Simulation summary

r²SCAN run on ordered HfGa₁.₅Al₀.₅ (space group Cmmm, orthorhombic) finished: adsorption energy of H less that of N by r2SCAN = 0.91 eV
r²SCAN run on Hf3Pd3Al2 (space group Cmcm), slab: large (remark: +2.35 eV on another face) finished: adsorption energy of H less that of N by r2SCAN = 1.694 eV